According to HSE06 on r2SCAN geometries, an O atom (bonded to 3 Ga; 3.16 Å from the defect) at interstitial H (charge -1; as H on metal; nearest metals Ga at 1.7 Å, Zn at 1.8 Å, Ga at 2.8 Å, Ga at 3.0 Å and Ga at 3.1 Å) in amorphous multicomponent oxide with In, Ga and Zn cations in a mole ratio of 1:4:1 (remark: such values missed their lab check; a learned potential made the glass; usually not the lowest form at this charge) has an oxygen-17 quadrupolar coupling C_Q of 5.85 MHz. According to LAK on r2SCAN geometries, an O atom (bonded to 2 In and 1 Zn; to 3 In and 1 Zn without the defect; 2.73 Å from the defect) at an O vacancy (charge +2; the missing O was bonded to 4 In; nearest metals In at 2.0 Å, In at 2.5 Å, In at 2.9 Å, In at 3.0 Å and Zn at 3.2 Å) in amorphous In-Zn oxide (In:Zn = 5:1) (remark: such values missed their lab check; a learned potential made the glass; includes a lasting rearrangement of the glass) has an oxygen-17 quadrupolar coupling C_Q of 3.21 MHz. According to HSE06 on r2SCAN geometries, an O atom (bonded to 1 In and 2 Ga; 2.68 Å from the defect) at interstitial H (charge -1; as H on metal; nearest metals Ga at 1.5 Å, Ga at 2.6 Å, Ga at 2.9 Å, In at 2.9 Å and Ga at 3.0 Å) in amorphous In-Ga-O with In:Ga = 1:1 (remark: such values missed their lab check; a learned potential made the glass; usually not the lowest form at this charge; includes a lasting rearrangement of the glass) has an oxygen-17 quadrupolar coupling C_Q of 4.33 MHz. According to LAK on r2SCAN geometries, an O atom (bonded to 4 Zn; 2.99 Å from the defect) at an O vacancy (charge +2; the missing O was bonded to 4 Zn; nearest metals Zn at 2.1 Å, Zn at 2.6 Å, Zn at 2.7 Å, Zn at 2.8 Å and Zn at 3.4 Å) in amorphous Ga-Zn oxide (Ga:Zn = 1:5) (remark: such values missed their lab check; a learned potential made the glass; the sign means little, as η is near 1) has an oxygen-17 quadrupolar coupling C_Q of 1.36 MHz. According to r2SCAN, an O atom (bonded to 1 In, 1 Ga and 2 Zn at 1.83 to 2.32 Å) in amorphous In-Ga-Zn oxide (In:Ga:Zn = 2:1:2) (defect-free, quenched sample 7) (remark: such values missed their lab check; a learned potential made the glass) has an oxygen-17 quadrupolar coupling C_Q of -3.83 MHz and a η (EFG) of 0.52. At the LAK on r2SCAN geometries level, an O atom (bonded to 2 Ga; 2.90 Å from the defect) at an O vacancy with one H 2.3 Å away (charge -1; as H on metal; the missing O was bonded to 3 Ga; the metals nearest to the vacant site are Ga at 1.0 Å, Ga at 1.7 Å, Ga at 3.0 Å, Ga at 3.5 Å and Ga at 3.6 Å) in Ga2O3 in the amorphous phase (remark: such values missed their lab check; a learned potential made the glass; metals trap two of the electrons; includes a lasting rearrangement of the glass) shows an oxygen-17 quadrupolar coupling C_Q of -4.67 MHz. At the HSE06 on r2SCAN geometries level, an O atom (bonded to 1 Ga and 2 Zn; 3.33 Å from the defect) at an O vacancy holding one H (charge -1; as H on metal; the missing O was bonded to 2 Ga and 1 Zn; nearest metals Ga at 1.4 Å, Ga at 2.0 Å, Zn at 2.0 Å, Ga at 3.3 Å and Ga at 3.5 Å) in amorphous Ga-Zn oxide (Ga:Zn = 1:1) (remark: such values missed their lab check; a learned potential made the glass; metals trap two of the electrons; includes a lasting rearrangement of the glass) shows an oxygen-17 quadrupolar coupling C_Q of 5.32 MHz. According to r2SCAN, an O atom (bonded to 1 In and 2 Ga; to 2 In and 2 Ga without the defect; 2.52 Å from the defect) at an O vacancy (charge +2; the missing O was bonded to 3 Ga; nearest metals Ga at 2.2 Å, Ga at 2.5 Å, Ga at 2.6 Å, Ga at 2.8 Å and Ga at 3.1 Å) in amorphous In-Ga-O with In:Ga = 2:1 (remark: such values missed their lab check; a learned potential made the glass; the structure isn't a minimum in HSE06) has an oxygen-17 quadrupolar coupling C_Q of 5.20 MHz and a η (EFG) of 0.44. According to LAK on r2SCAN geometries, an O atom (neighbours In at 2.11 Å (which has 5 O), In at 2.18 Å (5 O), In at 2.27 Å (6 O), In at 2.27 Å (6 O); 2.71 Å from the defect) at an O vacancy (charge 0; the missing O was bonded to 4 In; nearest metals In at 2.0 Å, In at 2.1 Å, In at 2.3 Å, In at 2.8 Å and In at 3.4 Å) in amorphous In2O3 (remark: such values missed their lab check; a learned potential made the glass; the structure isn't a minimum in HSE06; it may ionize in a larger cell; the sign means little, as η is near 1) has an oxygen-17 quadrupolar coupling C_Q of -1.58 MHz and a η (EFG) of 0.89. At the r2SCAN level, an O atom (bonded to 2 In and 2 Zn; 3.89 Å from the defect) at interstitial H (charge -1; as a hydroxyl; nearest metals Zn at 2.4 Å, Zn at 2.6 Å, Zn at 2.7 Å, Zn at 2.9 Å and Zn at 3.0 Å) in amorphous In-Zn oxide (In:Zn = 1:5) (remark: such values missed their lab check; a learned potential made the glass; it may ionize in a larger cell; metals trap two of the electrons, and in HSE06 such forms are almost never as stable as charge +1) shows an oxygen-17 quadrupolar coupling C_Q of 2.66 MHz and a η (EFG) of 0.30. According to r2SCAN, an O atom (bonded to 2 Ga and 1 Zn; 2.76 Å from the defect) at interstitial H (charge -1; as a hydroxyl; nearest metals Ga at 2.4 Å, Ga at 2.6 Å, Zn at 2.6 Å, Zn at 2.8 Å and Zn at 3.0 Å) in amorphous Ga-Zn-O with Ga:Zn = 1:2 (remark: such values missed their lab check; a learned potential made the glass; metals trap two of the electrons, and in HSE06 such forms are almost never as stable as charge +1) has an oxygen-17 quadrupolar coupling C_Q of 4.98 MHz and a η (EFG) of 0.82. At the HSE06 on r2SCAN geometries level, an O atom (neighbours Zn at 1.95 Å (which has 4 O), In at 2.07 Å (5 O), In at 2.14 Å (6 O), In at 2.25 Å (5 O); 2.55 Å from the defect) at an O vacancy (charge 0; the missing O was bonded to 3 In and 1 Zn; nearest metals Zn at 1.6 Å, In at 2.0 Å, In at 2.0 Å, In at 2.9 Å and In at 3.1 Å) in amorphous In-Zn oxide (In:Zn = 1:1) (remark: such values missed their lab check; a learned potential made the glass; the sign means little, as η is near 1) shows an oxygen-17 quadrupolar coupling C_Q of -1.78 MHz and a η (EFG) of 0.93. According to r2SCAN, an O atom (bonded to 2 In and 1 Ga at 1.83 to 2.17 Å) in amorphous In-Ga-O with In:Ga = 3:1 (no defects, quench #6) (remark: such values missed their lab check; a learned potential made the glass) has an oxygen-17 quadrupolar coupling C_Q of 4.98 MHz and a η (EFG) of 0.54. According to HSE06 on r2SCAN geometries, an O atom (bonded to 1 In and 3 Zn; 2.75 Å from the defect) at interstitial H (charge -1; as a hydroxyl; nearest metals In at 2.5 Å, Zn at 2.5 Å, In at 2.6 Å, In at 2.7 Å and In at 3.0 Å) in amorphous In-Zn-O with In:Zn = 2:1 (remark: such values missed their lab check; a learned potential made the glass; it may ionize in a larger cell; metals trap two of the electrons, and in HSE06 such forms are almost never as stable as charge +1) has an oxygen-17 quadrupolar coupling C_Q of 2.79 MHz. At the HSE06 on r2SCAN geometries level, an O atom (bonded to 1 In and 2 Ga; 2.74 Å from the defect) at an O vacancy with one H 2.1 Å away (charge -1; as H on metal; the missing O was bonded to 1 In and 2 Ga; the metals nearest to the vacant site are Ga at 1.6 Å, Ga at 1.6 Å, In at 2.3 Å, Ga at 3.5 Å and Ga at 3.8 Å) in amorphous In-Ga-Zn oxide (In:Ga:Zn = 2:3:1) (remark: such values missed their lab check; a learned potential made the glass; metals trap two of the electrons, and in HSE06 such forms are almost never as stable as charge +1) shows an oxygen-17 quadrupolar coupling C_Q of 4.49 MHz. According to r2SCAN, an O atom (bonded to 3 In and 1 Zn at 1.99 to 2.21 Å) (the lower in coupling of 2 such) in amorphous multicomponent oxide with In, Ga and Zn cations in a mole ratio of 2:1:3 (no defects, quench #5) (remark: such values missed their lab check; a learned potential made the glass) has an oxygen-17 quadrupolar coupling C_Q of -2.98 MHz and a η (EFG) of 0.53.